Simulation summary

the reaction BH2OC(CH3)(CHC(CH3)(O))* → BHOC(CH3)(CHC(CH3)(O))* + H* on Rh(100) | rev-vdW-DF2 (remark: this method missed its lab check; a lower, chelated state may have been missed) | activation energy from the adsorbed reactant: 0.26 eV
the reaction AlCl2I* → AlClI* + Cl* on Al-terminated NiAl(100) | RPBE//rev-vdW-DF2 | activation energy from the adsorbed reactant: 0.26 eV | transition-state energy relative to the gas-phase reactant: -1.72 eV